Formula  Symmetry  Case  Method  Remark  Result
HfO2  Pca21  F on O's site next to Si on Hf's site, in its lowest form at each charge  DD-r²SCAN  its two charges lie on unlike sites or axes; not checked against measurements  (1+/1-) charge transition level above the VBM 5.56 eV; ∂(ε(+1/-1) − E_VBM)/∂P 16 meV/GPa; pressure coefficient of the depth of the (+1/-1) charge transition level below the conduction band edge -5 meV/GPa
[Co(C2H7O7P2)(H2O)4]+ in aqueous media  -  octahedral, quartet, ligand bound by 2 phosphoryl O, protonated at alcohol O and phosphoryl O ×3; ligand, in any protonation state: 1-hydroxyethane-1,1-diphosphonate  ωB97M-V/SMD//B3LYP-D4 with no outer waters  -  E(HOMO) -10.192 eV; LUMO energy (may be a diffuse state) 0.455 eV; solvation energy ΔE_solv in implicit solvent -406.8 kJ/mol; dipole moment μ about the centre of mass 18.98 D
low-cristobalite SiO2(101) carrying 4.9 surface-bound Cl per nm²  -  reaction SiMe3(NMe2) → SiMe3* + NMe2* (opening one of the surface's Si-O bonds; SiMe3(NMe2) = (dimethylamino)trimethylsilane), slab cell with a surface area of 1.63 nm²  rev-vdW-DF2//r²SCAN+rVV10  r2SCAN+rVV10 missed its lab check on barriers  activation energy from the adsorbed state 2.85 eV; transition-state energy relative to the separated reactants 2.46 eV
gaseous Cu(hfac)(vtms)  -  10 Pa in 100 Pa of N2, hfac: hexafluoroacetylacetonate, vtms: vinyltrimethylsilane, SiC5H12  unimolecular rate theory on CCSD(T)//PBE0-D3(BJ)  the same calculation in ωB97M-V missed its lab check on main-group rates  log k upper limit (base 10, k in s⁻¹) for total one-step unimolecular decomposition at 100 °C -6.9; log k upper limit (base 10, k in s⁻¹) for total one-step unimolecular decomposition at 200 °C -1.3; log k upper limit (base 10, k in s⁻¹) for total one-step unimolecular decomposition at 300 °C 2.4; log k upper limit (base 10, k in s⁻¹) for total one-step unimolecular decomposition at 400 °C 5.0; minimum possible temperature for the overall single-step unimolecular decomposition rate to reach 0.01 s⁻¹ 185 °C
atomic H adsorbed on hydroxylated β-Ga2O3(010), with 5.8 terminal OH and 5.8 bridging OH per nm²  -  coverage 0.73 per nm²  r²SCAN+rVV10  a self-trapped state could be lower; the gap nearly closes, so it's sensitive to the cell and method  E_ads,nl (nonlocal dispersion part of the adsorption energy) -0.07 eV; zero-point vibrational energy difference upon adsorption 0.32 eV; maximum harmonic frequency of the adsorbate 3523 cm-1
gas-phase dissociative ionization e⁻ + NEtMe2 → NMe2 + C2H5⁺ + 2 e⁻  -  parent molecule: ethyldimethylamine  ωB97M-V//ωB97X-D3(BJ)  -  thermochemical threshold Eth(0 K) 11.25 eV
bare Ru(0001)  -  dichlorobis(cyclopentadienyl)hafnium adsorbed on a full inhibitor layer of bis(dimethylamino)dimethylsilane (bound by SiMe2(NMe2)2 → SiC6H17N2* + ½ H2; 1.9 per nm²), 1.57 nm² cell  r²SCAN+rVV10  not checked against measurements  molecular adsorption energy (negative if bound) -0.65 eV
post-reactive complex for NbF5 + SiHCl3 → Nb(SiCl3)F4 + HF (silylation, gas phase)  -  singlet state  ωB97X-D3(BJ)  -  niobium–fluorine distance for the bond that the reaction cleaves 2.35 angstrom; MBO(Nb–F) for the bond broken during the reaction 0.24; hydrogen–silicon distance for the bond that the reaction cleaves 2.65 angstrom; MBO(H–Si) for the bond broken during the reaction 0.00; d(Nb–Si) for the bond formed by the reaction 2.66 angstrom; Nb-Si MBO (bond formed on reaction) 0.88
amorphous InGaZnO4 with 6.9 OH groups per square nanometer  -  reaction O-ZnEt* + H2O → O-Zn(OH)* + C2H6 (co-reactant's ligand exchange; following O-H* + ZnEt2 → O-ZnEt* + C2H6; the grafted Zn is bonded to two O of the surface), lateral cell area of 1.16 nm²  transition-state theory on RPBE//r²SCAN+rVV10  r2SCAN+rVV10 missed its lab check on barriers; one patch of a glass that a learned potential made; the barrier may be largely the molecule's release from another site  log10 of the number of barrier crossings per second per free site from the gas at 1 Torr, 100 °C -21.3; log10 of the number of barrier crossings per second per free site from the gas at 1 Torr, 200 °C -16.8; log10 of the number of barrier crossings per second per free site from the gas at 1 Torr, 300 °C -13.8; log10 of the number of barrier crossings per second per free site from the gas at 1 Torr, 400 °C -11.7
LiLaGe2  Pnma  r2SCAN structure, axes b < a < c  HSE06 + Boltzmann transport with a constant relaxation time  the same calculation in r2SCAN missed its lab check on Hall coefficients for a constant mean free path; so anisotropic that a polycrystal's value can lie far from the mean  ordinary Hall coefficient R0 at 295 K in a weak field parallel to a (negative for electron-like carriers) -12.3 ×10⁻¹⁰ m³/C; normal Hall coefficient at 295 K (low field along b, negative for n-type conduction) -9.59 ×10⁻¹⁰ m³/C; initial slope dρ_H/dB of the ordinary Hall resistivity at 295 K for B ∥ c (negative if electron-like) 4.19 ×10⁻¹⁰ m³/C; ordinary ⟨RH⟩ (295 K, B → 0, orientation average) -5.90 ×10⁻¹⁰ m³/C
clean W(110)  -  C atom (in CO; bonded to O, and to 2 W of the surface) of reacted CoCp(CO)2 (split into C6H5CoO (on W) and CO (on W)), adsorbed at a surface density of 0.88 × 10¹⁴ per cm²  PBEsol ΔSCF on r²SCAN+rVV10 geometries  its lab check passed, but had no case like this; other products may be lower  C 1s core-level binding energy (CLBE, Fermi-level reference, aligned to one measured peak) 285.28 eV
Hf0.5Zr0.5O2 in the tetragonal P42/nmc structure with Sr replacing 6.25% of the cations, charge-balanced by vacancies on 3.12% of the O sites  -  in-plane lattice fixed to the polar phase's (001) plane at -2% biaxial strain, most stable orientation of this phase, one Hf15Zr15Sr2O62 special quasirandom structure  DFT-LDA  not checked against measurements; the tetragonal cell is distorted, and is tetragonal only on average  smallest pseudocubic lattice constant 4.902 angstrom; intermediate pseudo-cubic cell parameter 5.115 angstrom; longest pseudocubic axis 5.157 angstrom
zinc-blende GaAs  F-43m  Nb on Ga's site, neutral, 2 unpaired electrons, 1e20 defects/cm³  r²SCAN + T-matrix and Boltzmann transport  this method missed its lab check; leaves out scattering by the defect's spin or reorientation  κ_lat at 300 K with the defects modeled as pure mass disorder 40.3 W/m-K; κ_lat at 300 K with the defect modeled as a pure force-constant perturbation 32.3 W/m-K
H-passivated Si(100)-2×1 (one H on every dimer atom) after an uptake of 0.8 HCl/nm²  -  recoil ejection of Cl from the surface, outward normal impulse on an outermost chlorine atom bound to 1 surface silicon atom, 1.18 nm² simulation cell at 0 K  RPBE on r²SCAN geometries  the same calculation in r2SCAN missed its lab check on differences between elements' cohesive energies  unrelaxed removal energy of neutral Cl (all atoms fixed) 3.91 eV
corundum (aluminum(III) oxide)  -  Si dopant on an Al site adjacent to an O vacancy, charge +1, atom: Al with 5 O at 1.85 to 1.96 Å, 1.9 Å from the defect  r2SCAN meta-GGA  -  ground-state Bader charge of Al 2.40 e; defect-induced change in the Bader charge on aluminum -0.11 e
clean Mo(110)  -  reaction H2 → H* + H* (dissociative adsorption), lateral cell area of 1.12 nm²  rev-vdW-DF2//r²SCAN+rVV10  not checked against measurements  E_ads before reaction (negative = bound) -0.40 eV; energy of reaction, from isolated reactants to product -1.41 eV
atomic Cl adsorbed on Si-terminated C54-TiSi2(111)  -  -  rev-vdW-DF2  this method missed its lab check on binding energies  G_ads (harmonic), 10 Pa, 200 °C -2.32 eV; G_ads (harmonic), 10 Pa, 300 °C -2.12 eV; G_ads (harmonic), 10 Pa, 400 °C -1.91 eV
CH2CC(a) → CHCC(a) + H(a) on CoSi(100)-Co/Si  -  -  harmonic transition-state theory on r²SCAN+rVV10//rev-vdW-DF2  the same calculation in rev-vdW-DF2 missed its lab check on barriers; the slab's lower magnetic state isn't used  lg(k_fwd/s⁻¹) at 200 °C 4.2; lg(k_fwd/s⁻¹) at 300 °C 5.6; lg(k_fwd/s⁻¹) at 400 °C 6.7; log10 of the reverse rate constant in s⁻¹ at 300 °C, per site at unit coverages 7.4
otherwise Cl-covered Ge(001)-2×1  -  reaction H* + H* → H2(g) (recombinative desorption) at the two atoms of one dimer (Ge-H and Ge-H), 2.56 nm² cell  HSE06-D3(BJ)//r²SCAN+rVV10 with a ωB97M-V cluster correction  not checked against measurements  ΔE_rxn (separated products) 1.49 eV; reaction energy ΔE before by-product desorption, products adsorbed 1.32 eV; energy needed to release the adsorbed product into the gas phase 0.17 eV
the 180° domain wall on (31-40) in wurtzite ZnSe  -  an IDB* with a kink every 3½ cells, whose step moves those kinks  HSE06 on r²SCAN+rVV10 geometries  not checked against measurements  EDW 137.5 mJ/m²; domain-wall motion barrier per unit wall area 57.2 mJ/m²
substitutional C at the Si site 3.3 Å below the Ni/Si-terminated NiSi(010) surface  -  c > a > b cell setting  RPBE on rescaled rev-vdW-DF2 geometries  the same calculation in rev-vdW-DF2 missed its lab check on pure metals  substitutional incorporation energy (C supplied by gaseous CH4 minus 2 H2, displaced Si going to crystalline Si) 4.54 eV; segregation energy relative to the equivalent site 5.0 Å below the surface (negative if this site is favored) 0.02 eV
gaseous HfCl3(OMe)  -  name: trichloro(methoxo)hafnium  ωB97M-V//ωB97X-D3(BJ)  -  Hf 5d character of the excess-electron orbital in the relaxed anion 59 %; Hf 6s character of the excess-electron orbital in the relaxed anion 26 %; Cl 3p character of the excess-electron orbital in the relaxed anion 6 %; fraction of the relaxed anion's excess-electron orbital outside the occupied free-atom shells 7 %; RMS radius of the excess-electron orbital in the relaxed anion 1.8 angstrom
gas-phase reaction GaMe2(NEtMe) → GaMe(NEtMe) + Me  -  -  ωB97M(2)//PBE0-D3(BJ)  not checked against measurements  bond dissociation enthalpy (BDE) at 298 K 326.1 kJ/mol
Kr–I pair (neutral atoms, isolated)  -  zero of energy at infinitely separated atoms, lowest electronic state obtained  scalar-relativistic ωB97M-V  not checked against measurements  pair potential V(r) at r = 2.2 Å 4.130 eV; pair potential V(r) at r = 2.4 Å 2.058 eV; pair potential V(r) at r = 2.6 Å 0.983 eV; pair potential V(r) at r = 2.8 Å 0.439 eV; pair potential V(r) at r = 3 Å 0.170 eV; pair potential V(r) at r = 3.25 Å 0.024 eV